{"compound": "TaPt2Ni", "space_group": "I-4m2", "method": "PBEsol", "lowest zone-center optical phonon frequency (negative if imaginary) [cm-1]": 120.6}
{"compound": "TiPt3Li2", "space_group": "Cmmm", "method": "HSE06", "lowest zone-center optical phonon frequency (negative if imaginary) [cm-1]": 82.57}
{"compound": "C6H12N2S4", "space_group": "P-1", "method": "r2SCAN+D3(BJ)", "lowest zone-center optical phonon frequency (negative if imaginary) [cm-1]": 69.08}
{"compound": "Sc4MnPd2Zn", "space_group": "No. 166", "method": "PBEsol", "lowest zone-center optical phonon frequency (negative if imaginary) [cm-1]": 90.98}
{"compound": "Hg6SSe2Te3", "space_group": "Pmm2", "method": "PBEsol", "lowest zone-center optical phonon frequency (negative if imaginary) [cm-1]": 16.17}
{"compound": "HfTa4", "space_group": "Fmmm", "method": "SevenNet-0 (machine-learned potential)", "lowest zone-center optical phonon frequency (negative if imaginary) [cm-1]": 26.59}
{"compound": "TiCu2Al5", "space_group": "No. 139", "method": "PBEsol", "lowest zone-center optical phonon frequency (negative if imaginary) [cm-1]": 125.2}
{"compound": "Ag2ZnSiSeTe3", "space_group": "No. 8", "method": "PBEsol", "lowest zone-center optical phonon frequency (negative if imaginary) [cm-1]": 36.18}
{"compound": "Fe3Mn2Ni5", "space_group": "P3m1", "method": "MACE-MPA-0 (machine-learned potential)", "lowest zone-center optical phonon frequency (negative if imaginary) [cm-1]": 42.45}
{"compound": "CF4", "space_group": "No. 15", "system": "at 8 GPa", "method": "vdW-DF-C09", "lowest zone-center optical phonon frequency (negative if imaginary) [cm-1]": 98.67}
{"compound": "BeMg3SeTe3", "space_group": "No. 38", "method": "r²SCAN", "lowest zone-center optical phonon frequency (negative if imaginary) [cm-1]": 48.69}
{"compound": "LiZrRhSi", "space_group": "No. 216", "method": "r²SCAN", "lowest zone-center optical phonon frequency (negative if imaginary) [cm-1]": 206.3}
{"compound": "YScTl2S4", "space_group": "No. 10", "method": "PBEsol", "lowest zone-center optical phonon frequency (negative if imaginary) [cm-1]": 32.93}
{"compound": "CO2", "space_group": "No. 136", "system": "at 0.5 GPa", "method": "r2SCAN+D3(BJ)", "lowest zone-center optical phonon frequency (negative if imaginary) [cm-1]": 111.3}
{"compound": "PdNi4Ag", "space_group": "No. 216", "method": "SevenNet-l3i5 (machine-learned potential)", "lowest zone-center optical phonon frequency (negative if imaginary) [cm-1]": 86.09}
{"compound": "ordered Ta0.5Nb0.5Co2Al", "space_group": "No. 123", "method": "SevenNet-l3i5 (machine-learned potential)", "lowest zone-center optical phonon frequency (negative if imaginary) [cm-1]": -42.71}
{"compound": "VMoTaO6", "space_group": "No. 102", "method": "SevenNet-l3i5 (machine-learned potential)", "remark": "not the ground state; doubtful: it relaxed to a cell whose proportions differ from the given one's by over 8%", "lowest zone-center optical phonon frequency (negative if imaginary) [cm-1]": -212.7}
{"compound": "Mg2VSb3", "space_group": "No. 63", "method": "SevenNet-l3i5 (machine-learned potential)", "lowest zone-center optical phonon frequency (negative if imaginary) [cm-1]": -49.73}
{"compound": "NbRh2Co", "space_group": "No. 40", "method": "r²SCAN", "lowest zone-center optical phonon frequency (negative if imaginary) [cm-1]": 115.3}
{"compound": "C10H12O8", "space_group": "P-1", "system": "at 3 GPa", "method": "rVV10", "lowest zone-center optical phonon frequency (negative if imaginary) [cm-1]": 67.99}
{"compound": "Au2ZnSiS4", "space_group": "I-4", "method": "WC", "lowest zone-center optical phonon frequency (negative if imaginary) [cm-1]": -34.72}
{"compound": "ZrScTi2Ni8Ga4", "space_group": "I4/mmm", "method": "PET-OMat-S (machine-learned potential)", "lowest zone-center optical phonon frequency (negative if imaginary) [cm-1]": 65.49}
{"compound": "Pd4Au5", "space_group": "C2/m", "method": "EAM (force field)", "lowest zone-center optical phonon frequency (negative if imaginary) [cm-1]": 52.82}
{"compound": "Ca2PtNi3", "space_group": "No. 166", "method": "HISS", "lowest zone-center optical phonon frequency (negative if imaginary) [cm-1]": 111.8}